Simulation summary

DFT-PBEsol gives a Va_Zr^{0} center (site 2 of 2) in monoclinic zirconium oxide (C2/m) (36-atom cell) a calculated electronic gap between occupied and empty levels of 0.000 eV.
DFT-PBEsol predicts that a Ge_Si^{0} center (site 3 of 6) in monoclinic C1 Ge7 Si8 (Cm) (32-atom cell) has a calculated electronic gap between occupied and empty levels of 0.000 eV.
hybrid DFT (HSE06) gives cubic Ga4 W1 (Im-3m) a calculated electronic gap between occupied and empty levels of 0.000 eV.
hybrid DFT (HSE06) predicts that Mn substituting for Si (site 1 of 7) in 21R-SiC (R3m) (3.57% Mn) (remark: doubtful: the k-mesh, or the interpolation on it, may be too coarse) has a calculated electronic gap between occupied and empty levels of 0.000 eV.
r2SCAN+rVV10 gives B incorporated on the Zn sublattice in CsZn₄P₂As (P4/mmm, no. 123) (site fraction 1/16) a calculated electronic gap between occupied and empty levels of 0.000 eV.
DFT-PBEsol gives a neutral O interstitial in FeTi2O5 (Cmcm) (48-atom cell) a calculated electronic gap between occupied and empty levels of 0.000 eV.
hybrid DFT (HSE06) predicts that a Mo_Re center in monoclinic rhenium dioxytrifluoride (P2_1/c) (1 in 8) has a calculated electronic gap between occupied and empty levels of 3.162 eV, a net spin magnetic moment per cell of 1 Bohr magnetons and a max. atomic spin moment m_s of 0.785 Bohr magnetons.
hybrid DFT (HSE06) predicts that a Sc_Se center in beta-indium(II) selenide (1 in 16) (remark: doubtful: the moment doesn't fit the electron count, so bands are partly filled on this k-mesh) has a calculated electronic gap between occupied and empty levels of 0.000 eV, a net spin magnetic moment per cell of 1.5 Bohr magnetons and a max. atomic spin moment m_s of 0.642 Bohr magnetons.
hybrid DFT (HSE06) gives a Va_Sn^{0} center (next to 4 Si) in tetragonal Ge1 Si2 Sn3 (I-4m2) (30-atom cell) a calculated electronic gap between occupied and empty levels of 0.000 eV.
LDA (VWN) gives a Va_Pd^{0} center in cubic Pb1 Pd1 Th1 (F-43m) (24-atom cell) a calculated electronic gap between occupied and empty levels of 0.018 eV.
N12 gives a P_Ge center (site 2 of 8) in triclinic Ge8 Si1 Sn7 (P1) (1 in 16) a calculated electronic gap between occupied and empty levels of 0.000 eV.
hybrid DFT (HSE06) gives Si substituting for Cd in Cu2CdSnTe4 (I-42m) (1 in 4) a calculated electronic gap between occupied and empty levels of 0.000 eV.
DD-r2SCANH gives a Nb_Th center in monoclinic Ba1 K2 S4 Th1 (P2/m) (1 in 4) a calculated electronic gap between occupied and empty levels of 2.993 eV, a net spin magnetic moment per cell of 1 Bohr magnetons and a max. atomic spin moment m_s of 0.798 Bohr magnetons.
r2SCANh+SOC predicts that a P_N center (site 3 of 4) in hexagonal N7 Nb5 Ta2 (P-6m2) (4.76% P) (remark: doubtful) has a calculated electronic gap between occupied and empty levels of 0.094 eV.
r2SCAN+D3(BJ)-ATM gives a Va_As^{0} center (site 3 of 4) in trigonal As1 In2 P1 (P3m1) (48-atom cell) a calculated electronic gap between occupied and empty levels of 0.000 eV.
optPBE-vdW predicts that a Si_Sb center in orthorhombic Bi1 Sb1 Te1 (Pnma) (1 in 8) has a calculated electronic gap between occupied and empty levels of 0.000 eV.